DFT results

PBEsol predicts that AgSe (F-43m) has a cell length a of 5.842 Å, a density ρ of 6.226 g cm⁻³ and a mean NN distance of 2.529 Å.
r²SCAN gives galena (PbS) a cell length a of 5.975 Å, a density ρ of 7.452 g cm⁻³, a mean NN distance of 2.987 Å, a minimum first-shell distance around Pb of 2.987 Å and a first-shell Pb bond distance (max.) of 2.987 Å. Experiment gives it a = 5.936 Å (galena) and a density of 7.6 g/cm³ (cubic, 298 K).
PBEsol gives rhombohedral Cd2Zn3SeTe4 (R3m, #160) a cell length a of 4.350 Å, a c-axis lattice parameter of 53.49 Å, a density ρ of 5.743 g cm⁻³, a mean NN distance of 2.631 Å, a minimum first-shell distance around Zn of 2.622 Å and a first-shell Zn bond distance (max.) of 2.649 Å.
r²SCAN predicts that tetragonal NbZr3O8 (I4/mmm, #139) (at 6 GPa) has a cell length a of 5.026 Å, a c-axis lattice parameter of 10.05 Å, a density ρ of 6.470 g cm⁻³, a mean NN distance of 2.164 Å, a minimum first-shell distance around O of 2.157 Å and a first-shell O bond distance (max.) of 2.183 Å.
rev-vdW-DF2 predicts that trigonal TiMoS3Se (P3m1, #156) has a cell length a of 3.274 Å, a c-axis lattice parameter of 24.59 Å, a density ρ of 4.641 g cm⁻³, a mean NN distance of 2.441 Å, a minimum first-shell distance around Mo of 2.421 Å and a first-shell Mo bond distance (max.) of 2.543 Å.
r²SCAN predicts that rhombohedral ordered Hf0.25Zr0.75Se2 (R-3m, #166) has a cell length a of 4.998 Å, a c-axis lattice parameter of 37.27 Å, a density ρ of 6.697 g cm⁻³, a mean NN distance of 2.675 Å, a minimum first-shell distance around Hf of 2.643 Å and a first-shell Hf bond distance (max.) of 2.913 Å.
PBE predicts that CaGa4O7 (C2/c) (-2% biaxial strain in the (001) plane) has a cell length a of 13.01 Å, a lattice parameter b of 9.038 Å, a c-axis lattice parameter of 5.749 Å, a density ρ of 4.359 g cm⁻³, a mean NN distance of 1.878 Å and a minimum first-shell distance around Ca of 2.276 Å.
PBE predicts that rhombohedral perovskite KNbO3 (+1% [0001] uniaxial strain) has a cell length a of 5.726 Å, a c-axis lattice parameter of 7.130 Å, a density ρ of 4.429 g cm⁻³, a mean NN distance of 2.070 Å, a minimum first-shell distance around Nb of 1.890 Å and a first-shell Nb bond distance (max.) of 1.890 Å. Experiment gives unstrained KNbO3 (orthorhombic, Amm2) a density of 4.617 g/cm³.
PBEsol gives monoclinic HfSn3O8 (C2/m, #12) a cell length a of 9.569 Å, a lattice parameter b of 6.431 Å, a c-axis lattice parameter of 4.784 Å, a density ρ of 7.474 g cm⁻³, a mean NN distance of 2.066 Å and a lattice parameter β (conventional cell) of 90.15 degrees.
PBE gives orthorhombic CdZnSnO4 (Pmc2_1, #26) (at 4 GPa) a cell length a of 3.160 Å, a lattice parameter b of 5.362 Å, a c-axis lattice parameter of 9.961 Å, a density ρ of 7.093 g cm⁻³ and a mean NN distance of 2.083 Å.
PBE predicts that trigonal GaAlAsSb (P3m1, #156) (+0.8% [0001] uniaxial strain) has a cell length a of 4.205 Å, a c-axis lattice parameter of 7.006 Å, a density ρ of 4.541 g cm⁻³, a mean NN distance of 2.551 Å, a minimum first-shell distance around Sb of 2.629 Å and a first-shell Sb bond distance (max.) of 2.717 Å.
PBEsol gives orthorhombic LaYRu6Si4 (Pmmm, #47) (under biaxial strain of -1% in the (010) plane) a cell length a of 3.585 Å, a lattice parameter b of 5.597 Å, a c-axis lattice parameter of 9.485 Å, a density ρ of 8.260 g cm⁻³, a mean NN distance of 2.524 Å and a minimum first-shell distance around Si of 2.387 Å.